DFT results

Compound, Symmetry, Theory, Remark, Highest Γ-point phonon frequency [cm-1]
HfNb2O4 (hafnium niobium oxide), I4_1/amd, r²SCAN, without LO-TO splitting, 687